According to optB88-vdW, tetragonal RuFe<sub>2</sub>Pt [P4/mmm, no. 123] (biaxially strained by +1% in the (001) plane) has a net moment of 0.0 μB per atom. At the PBEsol level, hexagonal PdRuSi [P-62m, no. 189] shows a net moment of 0.1 μB per atom. According to WC, orthorhombic LiLaVAs<sub>2</sub> [Pmmm, no. 47] (ferromagnetic (010) planes stacked antiferromagnetically) has a net moment of 0.0 μB per atom. According to PBE, tetragonal Ca<sub>2</sub>NiWO<sub>6</sub> [I4/m, no. 87] (in the Sr<sub>2</sub>NiWO<sub>6</sub> lattice) has a net moment of 0.2 μB per atom. At the PBEsol level, orthorhombic Fe<sub>3</sub>CoPdNi<sub>7</sub> [Pmm2, no. 25] (biaxially strained by +0.75% in the (001) plane) shows a net moment of 1.3 μB per atom. At the LDA level, orthorhombic Fe<sub>4</sub>Co<sub>5</sub>Pt [Cmmm, no. 65] shows a net moment of 1.9 μB per atom. According to PBE+U, triclinic ordered Rb<sub>0.5</sub>K<sub>0.5</sub>CoO<sub>2</sub> [P-1, no. 2] has a net moment of 0.0 μB per atom. At the PBEsol level, rhombohedral Mo<sub>6</sub>NiSe<sub>8</sub> [R-3, no. 148] shows a net moment of 0.0 μB per atom. According to PBE, rhombohedral Ru<sub>4</sub>Co [R-3m, no. 166] (biaxially strained by +1.2% in the (0001) plane) has a net moment of 0.3 μB per atom. At the rev-vdW-DF2 level, monoclinic VSnTe<sub>4</sub> [P2/m, no. 10] shows a net moment of 0.0 μB per atom. According to r2SCAN, FeSnP2O8 [P21/m] has a net moment of 0.0 μB per atom. At the PBE level, Co5Pt3Pd2 [P2/m] (spins ferromagnetic) shows a net moment of 1.1 μB per atom. According to PBEsol, cubic ordered Ba<sub>0.5</sub>Sr<sub>0.5</sub>CrO<sub>3</sub> [Fm-3m, no. 225] (biaxially strained by +2% in the (001) plane) has a net moment of 0.0 μB per atom. According to PBE, Zr2Ni12P7 [P-6] has a net moment of 0.0 μB per atom. According to PBEsol, tetragonal MnFe<sub>3</sub>Pd<sub>2</sub>Pt<sub>2</sub> [P4mm, no. 99] has a net moment of 1.8 μB per atom. According to optB86b-vdW, tetragonal MnCoNi<sub>6</sub> [P4/mmm, no. 123] (uniaxial [001] strain of -1.5%) has a net moment of 1.1 μB per atom.